First-principles data

Crystal; Symmetry; experimental value; Theory; Result
trigonal RbAu3Se2; No. 164; -; G0W0 with spin-orbit coupling; computed Eg 2.01 eV
hexagonal Ca2Al3Si; No. 187; -; DFT (r2SCAN); net spin moment 0.00 μB/atom
ScBr3(ClO2)2; C2; -; DFT (r2SCAN); computed Eg 1.86 eV
Ba2MgH6; P-3m1; -; DFT (r2SCAN); formation energy per atom -0.57 eV per atom
tetragonal Pa3Ir; No. 121; -; DFT (r2SCAN); formation energy per atom -0.45 eV per atom
tetragonal KHgBrCl; No. 139; -; r²SCAN+rVV10; average volume per atom 29.3 Å^3/atom
orthorhombic CsH; No. 63; -; DFT (r2SCAN); net spin moment 0.00 μB/atom
C14 MoBe2; No. 194; -; r²SCAN, for the best-conducting or the mean polarisation; energy ħω_pl of the lowest plasma resonance (highest-conductivity or mean polarisation) 7.97 eV
orthorhombic In3I2Cl; No. 63; -; r²SCAN+rVV10; formation energy per atom -0.67 eV per atom
trigonal BaTlPbH; No. 156; -; hybrid DFT (HSE06); average volume per atom 28.5 Å^3/atom
rhombohedral Li3AlF6; No. 146; -; r²SCAN, at 0 K, by one route; spontaneous polarization 34.3 μC/cm2
triclinic Li5Nb5W3O24; No. 1; -; r²SCAN, of the electrons alone, at long wavelengths; "real part of the refractive index 2.254; n_max − n_min 0.062"
K2TiS3; C2/c; -; GW (G0W0@r²SCAN); computed Eg 2.60 eV
Tl4V2O7; P63mc; Tl4V2O7 (phase not stated): density = 8.21 g/cm³ (292 K); r²SCAN+rVV10; "ρ_calc 6.15 g cm⁻³; atomization energy per atom 4.82 eV per atom"
hexagonal Rb4ZnSbCl3; No. 194; -; hybrid DFT (HSE06); average volume per atom 35.7 Å^3/atom
orthorhombic ordered Na0.25Li0.75I; No. 31; -; r²SCAN+rVV10; "hydrostatic charge constant (dh) 0.5 pC/N; minimum principal strain per unit electric field along the polar axis -16.2 pC/N; largest shear piezoelectric strain constant 41.9 pC/N; largest squared coupling factor of the thickness-shear mode 15.2 %"
Ni3Be2Zn; P4/mmm; -; DFT (r2SCAN); formation energy per atom -0.39 eV per atom
BaCuBiSb; I4/mmm; -; DFT (r2SCAN); computed Eg 0.00 eV
monoclinic Na(H2S)(SeH); No. 12; -; r²SCAN+rVV10; "DOS effective mass of electrons mde 0.43 m_0; electron effective mass in the lightest direction 0.39 m_0; effective electron mass mn* in the direction of largest mass 0.49 m_0; vertical energy gap from the conduction band edge to the next band up 1.04 eV; density of states effective mass of holes mdh 13.85 m_0; minimum eigenvalue of the hole effective-mass tensor 4.22 m_0"
orthorhombic CsNaCuI3; No. 63; -; hybrid DFT (HSE06); computed lowest direct bandgap 3.91 eV
LuOI; C2/m; -; r²SCAN+D4; signed distance to the hull of all other phases (positive above) -82 meV per atom
cubic MoO3; No. 197; "MoO3 (Pnma): density = 4.7 g/cm³ (298 K); MoO3 (orthorhombic, Pnma): cohesive energy = 2136 kJ/mol (atomization energy at 0 K)"; r²SCAN+rVV10; "ρ_calc 4.62 g cm⁻³; signed distance to the hull of all other phases (positive above) -40 meV per atom; atomization energy per atom 5.73 eV per atom"
rhombohedral LiNbWO6; No. 146; -; hybrid DFT (HSE06); ε(0) 34.0
CdSnSe2; R-3m; -; DFT-PBEsol; net spin moment 0.00 μB/atom